DFT results

The ligand transfer O* + CH3COCl → O-CO(CH3)* + Cl*, which hands Cl to a top Si atom (originally bonded to 4 O) on amorphous SiO₂ bearing 1.4 free OH groups per nm² (1.45 nm² cell) was studied in r2SCAN+rVV10 (remark: one patch of a glass that a learned potential made; the site is in a strained three-membered ring; the surface is metastable, as it has a lower form), where its new chlorine–silicon bond length in the product equals 2.07 Å and its new carbon–oxygen bond length in the product equals 1.36 Å.
A surface N atom (bonded to 3 H and Hf; donating an H bond to O; 0.9 Å above the adsorbate-free surface's top heavy atom) beside reacted HCOOH (split into CHO2 (on Hf) and H (on N)) on aminated monoclinic HfO₂(001) with 3.8 × 10¹⁴ cm⁻² bridging NH₂ and 3.8 × 10¹⁴ cm⁻² bridging OH (coverage 0.95 per nm²) was studied in r2SCAN on r2SCAN+rVV10 geometries (remark: the surface is metastable, as it has a lower form; other products may be lower), where its Bader effective charge of nitrogen in the ground state equals -1.28 e and its atoms-in-molecules (AIM) charge on N with the core vacancy present and its charge counted equals -1.30 e.
HCOOH* → HCOO* + H* on acac-precovered Ru(0001) (2.5 acac/nm²) (1.59 nm² cell, acac: acetylacetonate) was studied in optB88-vdW//rev-vdW-DF2 (remark: the same calculation in rev-vdW-DF2 missed its lab check on clean surfaces' barriers), where its intrinsic activation energy of the surface step, from the adsorbed reactant equals 0.30 eV and its activation barrier for the back reaction starting from separately adsorbed products equals 1.66 eV.
Within RPBE//r2SCAN+rVV10, the reaction H(surface) + HCl(g) → Cl(surface) + H2(g) on Ge(100)-(2×1), with one H on each dimer atom, after replacing 4.7 H per nm² by Cl (1.28 nm² cell) (remark: r2SCAN+rVV10 missed its lab check on metals) is found to have a mean reaction energy between zero coverage and this coverage of -0.47 eV and an average ΔE of reaction over the coverage range from 3.1 per nm² to the present coverage of -0.37 eV.
Within rev-vdW-DF2, CHC* → C2* + H* on Al/Ru-terminated RuAl(110) is found to have a stretched C-H bond length in the TS geometry (bond breaking) of 1.50 Å, an imaginary frequency of the transition state (magnitude, rigid slab) of 942 cm-1, a net QTAIM charge on the adsorbate in the transition state of -1.41 e and a ZPE difference between transition state and initial state of -0.16 eV.
Within r2SCAN+rVV10//rev-vdW-DF2, the reaction Rh(MeCp)(chd)* → Rh(chd)* + (MeCp)* on Rh(211) precovered with 7.9 NH per nm² (1.78 nm² cell, chd: 1,3-cyclohexadiene) (remark: the same calculation in rev-vdW-DF2 missed its lab check on clean surfaces' barriers; getting through the layer probably has a higher barrier; the slab's lower magnetic state isn't used) is found to have an intrinsic activation energy of the surface step, from the adsorbed reactant of 0.52 eV and an energy of the activated complex relative to the reactant in the gas phase of -0.72 eV.
Within DFT-r2SCAN, ordered B-for-Al substitution (1 per 8 Al sites) in AlN [#186] (wurtzite structure, neutral Al7BN8 cell of symmetry P3m1, in tension along [0001], other stresses relaxed) (remark: the structure may change to another form before the highest stress) is found to have a σ_true (tension, ε = 19.1%) of 34.0 GPa, a σ_true (tension, ε = 20.3%) of 33.0 GPa and a σ_true (tension, ε = 21.6%) of 31.0 GPa.
Within HSE06-D3(BJ)//r2SCAN+rVV10, the etch step (*Si)2SnCl2 + Cl(g) → (*Si)SnCl3 + *Si• (Cl• breaking the Sn-Si back bond, from the Sn side; once the site has reacted with 1 Cl2; Sn in place of the reacting Si atom) on Si(100)-(2×1), with one Cl on each dimer atom (1.18 nm² cell) (remark: this method missed its lab check on barriers; a structure isn't fully relaxed; includes the strain of a crowded layer; its electronic state is in doubt; semilocal DFT tends to lower or remove radicals' barriers; without the halogen atom's spin-orbit coupling) is found to have a TS energy relative to separated reactants of -0.23 eV.
Within DFT-HSE06, the (Si_Ga + Fe_Ga) complex in beta-Ga₂O₃ [#12] (charge +1, spin 5/2, on the Ga site with 4 O at a mean 1.84 Å and the Ga site with 6 O at a mean 2.00 Å, about Cs symmetry, nucleus: Ga with 4 O at 1.83 to 1.86 Å, 3.28 Å from the atom with the most spin, mean of 2 alike) is found to have a ⁶⁹Ga nuclear quadrupole coupling eQV_zz/h of 13.4 MHz, a quadrupole asymmetry parameter of 0.42, a spin density integrated over the atom's Voronoi cell of 0.005 electrons, a local s-channel spin population (PAW-sphere projection) of 0.001 electrons, an atomic p spin population ρp (PAW sphere) of 0.003 electrons and an integrated d spin density inside the atomic PAW sphere of 0.002 electrons.
Within DFT-r2SCAN, an O atom (bonded to 4 Zn at 1.89 to 2.10 Å) in amorphous Ga-Zn-O with Ga:Zn = 1:2 (defect-free, quenched sample 6) (remark: such values missed their lab check; a learned potential made the glass) is found to have a nuclear quadrupole coupling constant C_Q of ¹⁷O of 2.87 MHz and a η (EFG) of 0.51.
Within DFT-r2SCAN, the point defect N_O in ordered Hf₀.₅Zr₀.₅O₂ [#7] (on the O site with 2 Hf + 1 Zr neighbours at a mean 2.11 Å, net spin 1 μB at charge +2 and 0 μB at charge +1, in a metastable form at charge +1) (remark: such values missed their lab check) is found to have a Franck–Condon relaxation energy in charge state +2 after a vertical transition from charge state +1 of 1.16 eV, a S (q = +2, from the q = +1 geometry) of 29, a ħΩ (charge +2, +2/+1 configuration coordinate) of 34 meV, a Franck–Condon relaxation energy in charge state +1 after a vertical transition from charge state +2 of 1.16 eV, a S (q = +1, from the q = +2 geometry) of 33 and a ħΩ (charge +1, +2/+1 configuration coordinate) of 30 meV.
Within r2SCAN+rVV10, the etch step *Ga + *NH2 + HF(g) + NH3(g) → *Ga-F + NH3(g) + NH3(g) (HF turning NH2 into NH3, with NH3 as the proton's relay) on GaN(0001), with NH2 on three in four of the top Ga atoms and NH3 on the rest (1.05 nm² cell) (remark: the polar slab has an unscreened field) is found to have a product-state Ga-F distance between the atoms intended to bond of 3.59 Å.